crystal, space group, method, root-mean-square displacement of fluorine atoms along a at 298 K [Å], u_rms(F) along b at 298 K [Å], 298 K rms displacement ⟨u_c²⟩^(1/2) of fluorine atoms [Å]
Li2CrF6, "P21/c, No. 14", r²SCAN+U, 0.110, 0.110, 0.104